DFT results

Within transition-state theory on r2SCAN-D4//PBE0-D3(BJ), the gas-phase reaction Hf(MeCp)2Me(OMe) + HF → Hf(MeCp)2F(OMe) + CH4 (remark: not checked against measurements; the barrier from the reactants' complex may be much higher) is found to have a common logarithm of the pseudo-unimolecular rate constant in s⁻¹ at 200 °C with the co-reactant at 100 Pa of 2.6, a common logarithm of the pseudo-unimolecular rate constant in s⁻¹ at 300 °C with the co-reactant at 100 Pa of 2.6 and a common logarithm of the pseudo-unimolecular rate constant in s⁻¹ at 400 °C with the co-reactant at 100 Pa of 2.5.